Q: What does optB88-vdW//r²SCAN+rVV10 give for the reaction OH* + BuCCH → C6H9* + H2O (BuCCH = 1-hexyne) on a-Al₂O₃ (7.2 OH/nm²) (surface cell area 1.11 nm²) (remark: r2SCAN+rVV10 missed its lab check on barriers; one patch of a glass that a learned potential made; the slab has a lower form)?
A: The ETS relative to the separated reactants is 0.33 eV.

Task: estimate the LAK on r²SCAN geometries result for an In atom (bonded to 5 O; 2.86 Å from the defect) at interstitial H (charge -1; as a hydroxyl; nearest metals Zn at 2.2 Å, Zn at 2.4 Å, Zn at 2.4 Å, Ga at 2.6 Å and In at 2.9 Å) in a-InGaZnO (In:Ga:Zn = 1:1:4) (remark: such values missed their lab check, which had only other elements; a learned potential made the glass; it may ionize in a larger cell; metals trap two of the electrons, and in HSE06 such forms are almost never as stable as charge +1).
Answer: ¹¹⁵In quadrupole coupling C_Q (eQV_zz/h) 318 MHz